monoclinic WHf<sub>3</sub>C<sub>4</sub> (010) surface (space group #12), t<sub>film</sub> = 8.0 Å; DFT-PBEsol; DOS near E<sub>F</sub> (about ±0.2 eV) 0.331 states/eV per atom
orthorhombic Ga<sub>6</sub>Mg<sub>2</sub>Ba (100) surface (space group #71), t<sub>film</sub> = 6.5 Å; DFT-PBEsol; DOS near E<sub>F</sub> (about ±0.2 eV) 0.530 states/eV per atom
tetragonal Sn<sub>2</sub>Si<sub>3</sub>C<sub>2</sub>Ge<sub>3</sub> (100) surface (space group #119), t<sub>film</sub> = 7.5 Å; DFT-HSE06; DOS near E<sub>F</sub> (about ±0.2 eV) 0.181 states/eV per atom
trigonal In<sub>5</sub>AgNi<sub>2</sub>Pd<sub>2</sub> (11-20) surface (space group #156), t<sub>film</sub> = 6.6 Å; DFT-r2SCAN (remark: doubtful); DOS near E<sub>F</sub> (about ±0.2 eV) 0.546 states/eV per atom